Simulation summary

We ran HSE06 + Boltzmann transport with a constant relaxation time on orthorhombic LaAu [Cmcm] (r²SCAN meta-GGA geometry, axes labelled b, c, a from longest to shortest) (remark: the same calculation in r2SCAN missed its lab check on Hall coefficients for a constant mean free path; the mean Hall coefficient's sign depends on the scattering that is assumed) and found that its low-field ordinary Hall constant at 295 K for a field applied along the a direction (positive if hole-like) is -3.44 ×10⁻¹⁰ m³/C, its ordinary Hall coefficient R_0 at 295 K in a weak field parallel to b (negative for electron-like carriers) is -3.39 ×10⁻¹⁰ m³/C, its 295 K low-field ordinary Hall coefficient (B along c, electrons negative, holes positive) is -2.37 ×10⁻¹⁰ m³/C and its ordinary R_H at 295 K (low-field limit, directional average, negative if electron-like) is -3.07 ×10⁻¹⁰ m³/C.
When an In atom (with a share of the trapped electrons; neighbours O at 2.11, 2.15, 2.16, 2.25 and 2.35 Å; nearest metal In at 2.72 Å; 3.14 Å from the defect) at interstitial H (charge -1; as a hydroxyl; nearest metals In at 2.6 Å, In at 2.6 Å, In at 2.6 Å, In at 2.8 Å and In at 3.1 Å) in amorphous In-Ga oxide (In:Ga = 3:1) is calculated with LAK on r2SCAN geometries (remark: such values missed their lab check, which had only other elements; a learned potential made the glass; it may ionize in a larger cell; metals trap two of the electrons, and in HSE06 such forms are almost never as stable as charge +1; includes a lasting rearrangement of the glass), the indium-115 quadrupolar coupling C_Q is -186 MHz and the EFG asymmetry parameter η is 0.28.
When the gas-phase reaction [SnCl4]2 → 2 SnCl4 is calculated with ωB97M(2)//PBE0-D3(BJ) (remark: the dimer is a loose pair), the reaction enthalpy for dissociation at 298 K is 12.8 kJ mol⁻¹.
When an isolated Mo adatom on strained Cu(100) (in-plane ε_xx = ε_yy = −3%) is calculated with transition-state theory on r2SCAN+rVV10 (remark: not checked against measurements), the adatom hop rate per path along the easy diffusion direction at 25 °C is 1.2e+06 s⁻¹, the adatom hop rate per path along the easy diffusion direction at 100 °C is 2.2e+07 s⁻¹, the adatom hop rate per path along the easy diffusion direction at 250 °C is 6.2e+08 s⁻¹ and the adatom hop rate per path along the easy diffusion direction at 400 °C is 3.9e+09 s⁻¹.
We ran r2SCAN+rVV10 on CH3 adsorbed on bare anatase TiO2(101) (coverage 0.86 per nm², intact) (remark: a self-trapped state could be lower; the gap nearly closes, so it's sensitive to the cell and method) and found that its length of the shortest adsorbate-to-surface C-O bond is 1.42 Å and its largest C-H bond length change upon adsorption is 0.015 Å.
We ran LDA on r2SCAN+rVV10 geometries on a substrate-free HfO2 film 6 cation layers thick, cut parallel to the (101) plane of the tetragonal P42/nmc crystal (indexed on a 3.6 × 3.6 × 5.2 Å cell, bare, doped with 1 N for O and 1 F for O per 45 Å² cell, dopants in the second cation layer) (remark: not checked against measurements; includes the doped film's leaving its phase) and found that its solution energy (taking up HF and NH3 and giving off H2O) is 1.145 eV per N and its vacuum-level step change ΔΔE_vac (doped minus undoped, dopant side minus opposite side) is -2.16 eV.
We ran RPBE//rev-vdW-DF2 on cyclo[C(CH2CH3)(SiI)CHCHCHCH]* → cyclo[C(CH2CH3)(Si)CHCHCHCH]* + I* on Si-terminated IrSi(011) (b < a < c) (remark: the saddle has no imaginary mode on a rigid slab; the top lies below the separated reactants or products) and found that its intrinsic activation energy of the surface step, from the adsorbed reactant is -0.12 eV.
We ran HSE06 ΔSCF on r2SCAN+rVV10 geometries on a surface O atom (bonded to H and Si, and to Hf of the adsorbate; donating an H bond to O; 1.2 Å below the adsorbate-free surface's top heavy atom; one of 2 alike) beside intact adsorbed HfBr4 on am-SiO2 with a surface OH concentration of 4.1 per nm² (surface coverage 0.69 nm⁻²) (remark: its lab check passed, but had no case like this; one small patch, and a learned potential made the glass; the surface is metastable, as it has a lower form) and found that its O 1s core ionization energy (relative to the vacuum level of the surface with no adsorbate, calibrated using one experimental peak) is 539.12 eV and its O 1s CLS relative to the substrate component is 0.95 eV.
We ran B2GP-PLYP-D3(BJ)//ωB97X-D3(BJ) on the gas-phase dissociation Al(nBu)Cl2 → AlCl2 + nBu (remark: not checked against measurements) and found that its BDE at 0 K is 3.36 eV.
When S substituting for Mo at the metastable form of the coincidence interface of tetragonal MoSi2(110) with O-terminated α-quartz SiO2(0001) (one impurity atom per 1.59 nm², near-coincidence match of 9:7 surface cells, in-plane rotation 19°, misfit accommodated by straining SiO2 4.4% and 4%) is calculated with r²SCAN (remark: not checked against measurements; an idealized interface, with no sites tried inside the SiO2; the partner has distorted; the clean interface may be only metastable; the host has moments that may be an artifact; the conductor would break within itself first; the fracture surfaces are metastable; the bare oxygen-rich face may have a lower form), the free surface segregation energy, bulk MoSi2 substitutional site → MoSi2 fracture surface (negative when surface-bound) is -6.97 eV.
We ran ωB97M-V//ωB97X-D3(BJ) on gaseous SiHMe(OEt)2 (name: diethoxy(methyl)silane (DEMS)) (remark: not checked against measurements) and found that its vertical IP is 10.16 eV and its adiabatic ionization energy (AIE) is 9.41 eV.
When an anatase cell of 8 TiO2 units in which barium replaces 1 of the titanium atoms and fluorine replaces 2 of the oxygen atoms (lowest in energy of the arrangements tried, relaxed to σ_ij = 0, P-42m space group, ideal anatase frame with a ≤ b, one domain, fixed-strain response at 0 K) is calculated with DFT-LDA (remark: the same calculation in r2SCAN+rVV10 missed its lab check), the mean zero-frequency dielectric permittivity ε(0) is 35.1, the a-axis static dielectric constant is 41.2, the static κ along the b axis is 41.2 and the c-axis static dielectric constant is 22.9.
When the reaction TiCl4* + SiI3* → TiCl3* + SiClI3* on Si-terminated TiSi(210) (axes b < c < a) is calculated with optB88-vdW//rev-vdW-DF2 (remark: the same calculation in rev-vdW-DF2 missed its lab check; an adsorbate has partly split; close to its periodic image, so may depend on the cell's size; only an estimate, as no saddle converged), the energy barrier measured from the isolated adsorbed reactants is 1.57 eV.
We ran HSE on Sb on In's site in bixbyite In2O3 [Ia-3] (on the 8a site with 6 O neighbours at a mean 2.18 Å) (remark: a further charge may be stable) and found that its q_max (stable charge states) is 2 e and its lowest stable charge state q is 0.00 e.
When hexagonal ScAuSi [P-6m2] (r2SCAN-optimized geometry) is calculated with r2SCAN + spin-orbit coupling + Boltzmann transport with a constant relaxation time (remark: the same calculation in r2SCAN missed its lab check on Hall coefficients for a constant mean free path; a component's sign depends on the scattering that is assumed), the low-field ordinary Hall constant at 295 K for a field applied along the a direction (positive if hole-like) is 68.7 ×10⁻¹⁰ m³/C, the 295 K low-field ordinary Hall coefficient (B along c, electrons negative, holes positive) is 164 ×10⁻¹⁰ m³/C and the ordinary R_H at 295 K (low-field limit, directional average, negative if electron-like) is 101 ×10⁻¹⁰ m³/C.
When a Ti-for-Sn substitution in rutile tin dioxide (charge state 0) is calculated with r²SCAN (remark: such values missed their lab check), the O 1s BE(defective) − BE(pristine), initial state only, 3-atom mean for the lower-valued of 2 kinds of site at 2.0 Å from the defect centre is -0.09 eV, the mean O 1s BE shift vs. defect-free bulk in the initial-state approximation (3 atoms 2.0 Å from the defect centre, higher-valued of 2 groups at this distance) is -0.05 eV, the initial-state O 1s core-level binding-energy shift relative to the perfect crystal, averaged over 4 atoms 3.6 Å from the defect center is -0.04 eV and the initial-state O 1s core-level binding-energy shift relative to the perfect crystal, averaged over 4 atoms 3.8 Å from the defect center is 0.07 eV.